Calculated properties

Task: estimate the PBEsol result for ScO2 (space group C2/m).
Answer: mean electronic relative permittivity 4.890 and long-wavelength refractive index (mean over directions) 2.211

Q: What does r2SCAN+rVV10 give for Al₂N (space group R-3m) (remark: doubtful: it includes the strain energy of another functional's geometry)?
A: The energy of formation is -0.72 eV per atom.

Task: estimate the AFQMC result for SiSH₂ (space group Cm).
Answer: cohesive energy 3.163 eV/atom

Task: estimate the HSE06 result for Hf2ZnN (space group P63/mmc) (remark: without LO-TO splitting).
Answer: top optical phonon 557 cm⁻¹